Simulation summary

CaF2-type Ga₂Pt, in the unit cell of PtAl₂ by DFT (r2SCAN) -> density of states within about 0.2 eV of the Fermi level 0.349 states/eV per atom, mean Fermi velocity 11.47 10⁵ m/s, shear modulus (Hill average) 22.35 GPa, Young's modulus (Hill average) 63.78 GPa, elastic constant C11 164.9 GPa, elastic constant C12 135.1 GPa
PbWS₂Se₂ (P3m1, trigonal) by rev-vdW-DF2 -> density of states within about 0.2 eV of the Fermi level 0.607 states/eV per atom
Ag₃Y (Fm-3m, cubic) by DFT-PBEsol -> density of states within about 0.2 eV of the Fermi level 0.602 states/eV per atom, mean Fermi velocity 6.098 10⁵ m/s
TaNb (Cmmm) by PBE+SOC -> density of states within about 0.2 eV of the Fermi level 1.454 states/eV per atom, mean Fermi velocity 5.069 10⁵ m/s
GaAlBi2 (P3m1) by DFT (r2SCAN) -> density of states within about 0.2 eV of the Fermi level 0.024 states/eV per atom, shear modulus (Hill average) 24.85 GPa, Young's modulus (Hill average) 62.65 GPa, elastic constant C11 80.28 GPa, elastic constant C12 30.34 GPa, elastic constant C13 19.16 GPa
TiSnSe₂Te₂ (P3m1, trigonal) by r²SCAN+rVV10 -> density of states within about 0.2 eV of the Fermi level 0.424 states/eV per atom
MnZnTe2 (P-3m1) by DFT-PBEsol (remark: not the ground state) -> density of states within about 0.2 eV of the Fermi level 0.576 states/eV per atom, mean Fermi velocity 4.216 10⁵ m/s, spin polarisation near the Fermi level 0.74 %, largest spin moment on one atom 3.845 μB
ordered Hg₀.₅Zn₀.₅Al₃ (P4/mmm, tetragonal), +2.4% biaxial strain in (110), no Poisson relaxation by DFT (r2SCAN) -> density of states within about 0.2 eV of the Fermi level 0.349 states/eV per atom, mean in-plane stress, positive in tension 3.990 GPa
SnRuSr₂O₆ (P4/mmm, tetragonal) by DFT-PBE -> density of states within about 0.2 eV of the Fermi level 0.298 states/eV per atom, spin polarisation near the Fermi level -29.59 %, largest spin moment on one atom 1.032 μB
titanium nitride (P6₃/mmc, hexagonal), in the unit cell of ZrN by DFT-PBE -> density of states within about 0.2 eV of the Fermi level 0.486 states/eV per atom
CuSnO₂, ultrathin sheet, uniaxially strained by +0.8% along a shortest lattice vector by DFT-PBE (remark: doubtful) -> density of states within about 0.2 eV of the Fermi level 0.235 states/eV per atom
PtCu (Amm2) by DFT (r2SCAN) -> density of states within about 0.2 eV of the Fermi level 0.719 states/eV per atom, mean Fermi velocity 5.033 10⁵ m/s